Relaxed structures from a DFT study of interstitial O near the interface of SiO2 on the polar faces of 4H-SiC (model 3)

They can include metastable forms and reference structures, such as a clean host or a free molecule. Learned potentials proposed many of the starting structures, and made any amorphous part.

A periodic cell (C182H16O125Si238, charge -2), relaxed in HSE06:
561
Lattice="10.6704 11.089 0 -11.524 11.089 0 -0.2774 0.1456 26.3739" pbc="T T T"
C 4.121 4.5 0.604
C 3.268 7.491 0.589
C 3.684 15.578 0.616
C 2.844 18.564 0.595
C 0.034 0.052 0.749
C 1.954 2.182 0.748
C -0.971 3.013 0.734
C 1.151 5.221 0.747
C -5.593 9.637 0.693
C 5.503 9.653 0.685
C -3.5 11.874 0.697
C 7.603 11.881 0.674
C -6.498 12.613 0.706
C 4.596 12.616 0.712
C -1.399 14.099 0.744
C -4.389 14.857 0.683
C 6.699 14.853 0.691
C -1.806 5.968 0.794
C -4.792 6.705 0.773
C 6.31 6.714 0.763
C 0.329 8.173 0.797
C -2.59 8.979 0.824
C 8.507 8.981 0.823
C -8.69 10.408 0.832
C 2.407 10.414 0.843
C -0.394 11.142 0.763
C 1.524 13.271 0.761
C 0.721 16.306 0.757
C -2.23 17.054 0.806
C -0.098 19.258 0.799
Si -7.813 13.842 1.238
Si 0.724 3.497 1.342
Si -2.254 4.243 1.327
Si 2.863 5.743 1.266
Si -6.092 7.935 1.315
Si 5.008 7.945 1.302
Si -6.914 10.882 1.288
Si 4.181 10.888 1.295
Si -1.758 12.352 1.292
Si 9.341 12.353 1.281
Si -4.792 13.118 1.322
Si 6.305 13.116 1.319
Si 3.28 13.838 1.253
Si -2.678 15.331 1.337
Si -5.677 16.074 1.308
Si 5.411 16.068 1.316
Si 2.432 16.824 1.278
Si -0.109 6.456 1.371
Si -3.075 7.203 1.354
Si 2.024 8.661 1.38
Si -0.873 9.445 1.417
Si -3.927 10.178 1.383
Si 7.171 10.185 1.373
Si 0.293 14.584 1.353
Si -0.536 17.543 1.381
Si -3.497 18.294 1.357
Si 1.6 19.744 1.378
Si -1.298 20.533 1.415
Si -9.901 11.632 1.623
Si 1.193 11.634 1.634
C 0.745 3.495 3.229
C -2.246 4.234 3.216
C 2.883 5.729 3.174
C -0.1 6.456 3.249
C -3.086 7.213 3.233
C -6.093 7.937 3.206
C 5.007 7.94 3.196
C -3.936 10.158 3.248
C 7.164 10.161 3.241
C -6.933 10.884 3.199
C 4.165 10.886 3.202
C -1.798 12.363 3.208
C 9.3 12.362 3.2
C -4.801 13.11 3.205
C 6.297 13.108 3.203
C -7.804 13.849 3.162
C 3.291 13.848 3.172
C 0.316 14.585 3.24
C -2.673 15.323 3.225
C -5.667 16.068 3.194
C 5.425 16.066 3.2
C 2.453 16.816 3.185
C -3.51 18.303 3.236
C 2.037 8.664 3.26
C -0.924 9.423 3.288
C -0.527 17.545 3.26
C 1.611 19.751 3.262
C -1.348 20.512 3.287
C -9.912 11.629 3.41
C 1.184 11.631 3.419
Si 2.457 3.999 3.827
Si -3.526 5.472 3.84
Si 4.582 6.213 3.832
Si -3.089 13.596 3.847
Si 8.01 13.595 3.838
Si -6.091 14.344 3.823
Si 5.006 14.341 3.825
Si 2.027 15.088 3.838
Si -3.951 16.562 3.845
Si 4.151 17.301 3.84
Si 0.309 1.79 3.906
Si -0.535 4.733 3.859
Si 1.608 6.941 3.869
Si -1.375 7.692 3.879
Si -4.379 8.428 3.855
Si 6.721 8.429 3.852
Si -7.358 9.167 3.868
Si 3.741 9.166 3.861
Si 0.765 9.883 3.948
Si 8.878 10.649 3.875
Si -2.222 10.65 3.88
Si -5.228 11.385 3.853
Si 5.872 11.384 3.851
Si -8.182 12.135 3.887
Si 2.915 12.135 3.891
Si -0.12 12.88 3.916
Si -0.963 15.823 3.873
Si 1.18 18.03 3.881
Si -1.8 18.782 3.888
Si 0.339 20.971 3.949
C 2.462 3.995 5.725
C -0.526 4.734 5.746
C -3.522 5.47 5.729
C 4.588 6.212 5.723
C -4.379 8.424 5.741
C 6.723 8.422 5.74
C 3.741 9.169 5.748
C -5.226 11.381 5.74
C 5.876 11.378 5.737
C -3.089 13.598 5.737
C 8.01 13.596 5.73
C -6.084 14.342 5.716
C 5.014 14.341 5.718
C 2.033 15.086 5.736
C -3.947 16.56 5.734
C 4.156 17.302 5.73
C 0.32 1.782 5.78
C 1.611 6.946 5.753
C -1.38 7.689 5.761
C -7.36 9.171 5.757
C 0.761 9.896 5.812
C -2.23 10.645 5.763
C 8.87 10.642 5.761
C -8.196 12.13 5.767
C 2.905 12.132 5.768
C -0.108 12.874 5.788
C -0.954 15.825 5.76
C 1.181 18.036 5.769
C -1.804 18.78 5.772
C 0.334 20.985 5.817
Si 6.297 13.106 6.348
Si 5.437 16.069 6.35
Si 0.758 3.509 6.381
Si -2.234 4.238 6.353
Si 2.888 5.716 6.369
Si -0.096 6.459 6.381
Si -3.091 7.196 6.365
Si -6.086 7.932 6.375
Si 5.015 7.931 6.368
Si 2.042 8.664 6.403
Si -0.955 9.408 6.406
Si -3.943 10.146 6.373
Si 7.158 10.142 6.37
Si -6.927 10.892 6.389
Si 4.173 10.889 6.379
Si -9.913 11.637 6.406
Si 1.187 11.639 6.4
Si -1.813 12.371 6.391
Si 9.287 12.368 6.382
Si -4.803 13.109 6.356
Si -7.783 13.857 6.37
Si 3.314 13.86 6.371
Si 0.328 14.599 6.395
Si -2.663 15.328 6.367
Si -5.657 16.066 6.354
Si 2.458 16.806 6.383
Si -0.526 17.548 6.404
Si -3.513 18.281 6.376
Si 1.613 19.753 6.417
Si -1.379 20.498 6.417
C -2.225 4.242 8.226
C 2.884 5.717 8.249
C -3.083 7.197 8.239
C 5.013 7.927 8.246
C -3.941 10.137 8.25
C 7.162 10.132 8.248
C 9.291 12.362 8.25
C -4.804 13.105 8.229
C 6.296 13.102 8.223
C -7.789 13.852 8.243
C 3.308 13.858 8.245
C -2.653 15.329 8.24
C -5.657 16.065 8.233
C 5.435 16.07 8.229
C 0.763 3.505 8.261
C -0.088 6.466 8.261
C -6.089 7.928 8.255
C 2.04 8.667 8.281
C -0.95 9.408 8.281
C -6.936 10.889 8.263
C 4.168 10.886 8.252
C -9.919 11.636 8.292
C 1.187 11.638 8.28
C -1.806 12.365 8.257
C 0.334 14.598 8.276
C 2.456 16.809 8.266
C -0.522 17.555 8.292
C -3.503 18.28 8.254
C 1.608 19.757 8.299
C -1.376 20.501 8.3
Si -3.941 3.749 8.828
Si 2.043 2.275 8.917
Si -0.949 2.997 8.867
Si 4.152 4.48 8.881
Si 1.182 5.231 8.9
Si -1.796 5.974 8.869
Si -4.789 6.709 8.863
Si 6.311 6.706 8.863
Si 3.31 7.43 8.911
Si 0.334 8.186 8.93
Si -2.652 8.912 8.911
Si -5.652 9.654 8.884
Si 5.45 9.65 8.875
Si -8.639 10.395 8.921
Si 2.463 10.394 8.903
Si -0.525 11.134 8.908
Si 10.564 11.139 8.931
Si -3.519 11.87 8.868
Si 7.584 11.864 8.855
Si -6.514 12.623 8.884
Si 4.578 12.62 8.864
Si 1.615 13.366 8.917
Si -1.381 14.092 8.891
Si -4.361 14.832 8.856
Si 3.725 15.574 8.889
Si 0.755 16.322 8.925
Si -2.228 17.046 8.913
Si 2.88 18.522 8.93
Si -3.077 19.994 8.923
Si -0.096 19.276 8.957
C -0.95 2.986 10.738
C -3.936 3.753 10.685
C -1.777 5.977 10.744
C -4.779 6.713 10.732
C 5.449 9.645 10.749
C -3.521 11.86 10.725
C 7.577 11.852 10.72
C 4.569 12.62 10.74
C -4.356 14.835 10.714
C -5.205 17.802 10.723
C 4.138 4.481 10.756
C 1.175 5.232 10.788
C 3.303 7.424 10.809
C 0.347 8.194 10.834
C -2.637 8.901 10.81
C -5.656 9.647 10.754
C -8.646 10.398 10.806
C 2.467 10.395 10.785
C -0.516 11.129 10.785
C 10.555 11.147 10.833
C -6.523 12.623 10.761
C -9.479 13.37 10.814
C 1.622 13.372 10.815
C -1.376 14.079 10.761
C 3.718 15.576 10.776
C 0.754 16.327 10.816
C -2.213 17.037 10.804
C 2.872 18.518 10.832
C -3.065 19.982 10.824
C -0.09 19.289 10.87
Si -2.216 4.244 11.293
Si -5.224 4.988 11.298
Si -4.796 13.113 11.339
Si 6.296 13.107 11.265
Si -5.655 16.07 11.287
Si 0.74 3.51 11.397
Si -0.083 6.469 11.443
Si -3.07 7.158 11.419
Si -6.072 7.922 11.388
Si 5.028 7.912 11.371
Si -3.942 10.143 11.376
Si 7.159 10.129 11.374
Si -6.927 10.89 11.39
Si 4.178 10.885 11.372
Si -9.918 11.644 11.435
Si 1.188 11.634 11.41
Si -1.828 12.352 11.388
Si 9.24 12.377 11.417
Si 0.311 14.6 11.416
Si -2.655 15.297 11.417
Si -3.506 18.234 11.448
Si 2.872 5.693 11.455
Si -9.045 8.692 11.508
Si 2.057 8.686 11.47
Si -0.934 9.426 11.482
Si -7.761 13.866 11.476
Si 3.334 13.864 11.462
Si 2.446 16.79 11.487
Si -0.519 17.554 11.478
Si -1.376 20.519 11.516
C -2.191 4.257 13.111
C -5.244 4.996 13.109
C -4.812 13.098 13.148
C 6.29 13.091 13.07
C -5.696 16.098 13.067
C -6.06 7.891 13.248
C 5.028 7.893 13.232
C -3.952 10.116 13.225
C 7.142 10.113 13.243
C 4.199 10.885 13.248
C -1.845 12.334 13.225
C 0.701 3.521 13.272
C -3.062 7.106 13.329
C -6.923 10.88 13.253
C -9.924 11.678 13.312
C 1.204 11.665 13.281
C 9.181 12.393 13.338
C 0.295 14.606 13.286
C -2.636 15.274 13.279
C -3.507 18.191 13.345
C 2.851 5.678 13.394
C -0.061 6.482 13.353
C -9.01 8.719 13.447
C 2.092 8.716 13.398
C -0.914 9.435 13.415
C -7.74 13.879 13.424
C 3.376 13.872 13.434
C 2.445 16.77 13.448
C -0.494 17.571 13.381
C -1.37 20.548 13.471
Si 5.901 11.425 13.745
Si 0.238 1.799 13.823
Si -2.816 2.66 13.834
Si 4.619 6.149 13.829
Si 6.742 8.344 13.818
Si -4.338 8.371 13.821
Si -5.219 11.423 13.777
Si -0.18 12.861 13.785
Si -0.585 4.765 13.867
Si -3.559 5.276 13.852
Si -6.452 6.164 13.868
Si 3.863 9.162 13.934
Si -2.282 10.646 13.94
Si -8.16 12.125 13.9
Si 2.939 12.109 13.889
Si 5.224 14.397 13.865
Si -5.865 14.454 13.942
Si -1.009 15.838 13.915
Si 2.391 3.916 14.007
Si 1.649 6.994 14.004
Si -1.376 7.686 13.977
Si -7.216 9.173 13.981
Si 0.816 9.985 14.026
Si 8.777 10.661 13.979
Si -3.193 13.554 13.981
Si 1.966 14.999 14.038
Si -4.061 16.324 13.95
Si 1.21 18.082 14.047
Si -1.829 18.761 13.999
Si -10.289 9.995 14.064
C -3.931 3.736 15.076
C -4.735 15.171 15.204
O 0.081 1.889 15.434
O -4.347 8.228 15.425
O 6.704 8.272 15.444
O -5.201 11.538 15.38
O 6.022 11.657 15.359
O -0.266 12.907 15.398
O -0.898 4.85 15.501
O -6.205 5.979 15.474
O 4.685 6.096 15.454
H -1.385 7.658 15.457
O -2.555 10.546 15.546
O -8.127 11.949 15.525
O 3.002 11.927 15.511
O -3.175 12.934 15.462
H -1.846 18.744 15.481
O 2.038 3.659 15.645
O 1.743 7.199 15.643
O -6.803 9.16 15.587
O 4.231 9.163 15.566
O 8.455 10.691 15.614
O -1.196 15.979 15.554
O 1.038 10.225 15.673
O -10.097 10.259 15.71
O 1.642 14.713 15.67
O 1.278 18.256 15.692
H -4.357 14.821 16.148
H -3.929 3.736 16.16
Si -3.775 11.456 16.249
Si 7.103 11.108 16.423
Si 1.011 2.673 16.491
Si 5.546 8.75 16.462
Si -5.39 8.911 16.47
Si 0.597 13.704 16.485
Si 1.977 11.243 16.557
Si -9.138 11.278 16.582
Si 4.67 6.083 17.049
Si -0.593 4.908 17.085
Si -6.29 6.195 17.065
Si -0.929 15.951 17.135
Si 1.837 6.792 17.203
O 6.294 9.961 17.25
O -4.602 10.103 17.152
Si 1.46 17.858 17.249
O 1.293 12.513 17.315
O -9.835 12.562 17.317
O 7.468 12.3 17.436
O 0.006 3.459 17.489
O 0.56 5.914 17.494
O 3.144 5.927 17.517
O 5.21 7.558 17.498
O -5.752 7.66 17.48
O -0.413 14.463 17.493
O 2.851 17.122 17.512
O 0.294 16.855 17.617
O -3.43 12.164 17.672
O 2.732 10.526 17.786
O -8.414 10.561 17.824
O -6.089 15.99 17.809
O 5.137 16.06 17.807
O -1.774 5.497 18.036
O -2.123 16.588 18.035
O 1.788 7.903 18.382
O 1.352 18.987 18.406
Si 7.169 12.773 18.926
O -4.546 14.253 18.94
Si -3.907 12.765 19.019
O 6.612 14.286 18.982
Si -5.827 15.192 19.175
Si 5.319 15.244 19.179
Si -1.473 6.293 19.443
O -0.587 7.667 19.445
Si 2.6 10.545 19.394
Si -8.533 10.551 19.433
Si -1.891 17.346 19.463
O -1.015 18.726 19.479
O -7.079 14.275 19.649
O 4.057 14.311 19.602
Si 0.911 8.251 19.704
O 6.097 11.793 19.658
O 8.564 12.68 19.749
Si 0.478 19.322 19.731
O 1.178 9.858 19.839
O -4.988 11.814 19.786
O -7.282 9.642 19.938
O 3.845 9.623 19.901
O -9.95 9.843 19.868
O -2.57 12.874 19.934
O -2.919 6.716 20.005
O 2.678 12.047 20.021
O -3.354 17.767 19.985
O -8.478 12.041 20.084
O -5.533 16.29 20.333
O -5.085 5.232 20.356
O -0.702 5.206 20.386
O -1.158 16.238 20.41
O -5.222 7.902 20.517
O 5.886 7.86 20.543
Si 3.437 13.301 20.718
Si -4.322 6.591 20.777
Si -7.692 13.283 20.774
Si -4.745 17.62 20.777
Si 4.786 8.946 21.026
Si -6.325 8.964 21.046
O 1.378 7.648 21.151
O 0.95 18.719 21.175
Si 5.853 11.713 21.266
Si -5.267 11.722 21.372
Si 8.64 12.742 21.354
Si -2.531 12.866 21.522
O 4.612 12.668 21.642
O 5.588 10.184 21.721
O -6.539 12.65 21.724
O 2.503 14.153 21.722
O -1.6 3.126 21.795
Si -0.743 4.482 21.824
O -5.544 10.181 21.794
O -8.628 14.161 21.756
Si -1.176 15.611 21.892
O 3.816 8.168 22.049
O 9.674 11.675 21.98
O 7.18 12.336 21.951
O -2.16 14.343 22.036
O 2.806 5.73 22.1
O -7.275 8.135 22.052
O -1.43 11.822 22.074
O -3.964 12.353 22.106
O 2.375 16.791 22.099
Si 2.476 7.307 22.288
Si 2.056 18.368 22.298
O -3.987 6.435 22.36
O -4.378 17.43 22.353
O 0.7 4.199 22.464
O 0.278 15.229 22.45
Si 2.302 4.285 22.625
Si 1.878 15.341 22.612
O -1.516 5.464 22.821
O -1.811 16.74 22.844
O 8.794 9.57 23.279
O -2.365 9.676 23.288
Si -2.872 6.017 23.434
Si 9.501 11.02 23.437
Si -3.257 17.066 23.443
Si -1.608 11.094 23.488
O 2.023 7.622 23.853
O 1.611 18.673 23.867
O -11.228 11.049 24.116
O -0.133 11.036 24.141
O 2.727 4.21 24.204
O 2.281 15.262 24.197
O -2.381 7.3 24.267
Si -3.019 8.745 24.435
O 8.57 11.856 24.445
O -2.961 18.331 24.381
Si -3.479 19.825 24.444
O -3.441 5.014 24.537
O 6.438 8.697 24.51
O -2.494 11.942 24.532
O -3.703 15.92 24.465
O -4.62 8.593 24.562
O 4.822 15.136 24.644
O -6.222 15.279 24.614
O -7.113 9.078 24.704
O 3.948 9.139 24.703
O -5.12 11.068 24.693
O 5.905 11.172 24.698
O -4.458 13.485 24.705
O 6.815 13.568 24.672
O 4.075 6.43 24.769
O 3.66 17.46 24.774
Si 3.926 4.847 25.111
Si -7.913 7.704 25.06
Si 3.164 7.753 25.052
Si 3.479 15.879 25.119
Si -5.696 9.645 25.218
Si 5.365 9.721 25.204
Si -3.946 12.071 25.226
Si 7.162 12.098 25.195
Si -4.759 14.962 25.203
Si 6.318 14.976 25.217
Si -10.706 11.486 25.571
Si 0.391 11.488 25.587
O 1.361 1.966 25.722
O 0.934 13.057 25.735
O -2.54 9.416 25.816
O 8.539 9.417 25.813
O -9.359 10.553 25.798
O 1.74 10.559 25.81
H -1.216 3.182 26.011
H 0.819 5.358 26.024
H 6.053 6.863 26.042
H -6.762 12.741 25.983
H 4.321 12.746 25.989
H -1.643 14.268 26.021
H 0.389 16.444 26.034
H -2.053 6.134 26.079
H -5.052 6.85 26.053
H 0.048 8.333 26.075
H -2.476 17.215 26.092
H -0.376 19.412 26.077
